DFT results

1. trisilylamine adsorbed on a free monolayer of MoS2, coverage 0.72 per nm², intact: r2SCAN+rVV10 shortest nonbonded distance from adsorbate Si to surface S 3.91 Å